Ta2Nb3V (R-3m)
functional: HSE06
remark: without LO-TO splitting
highest-frequency Γ mode without LO–TO splitting: 353 cm-1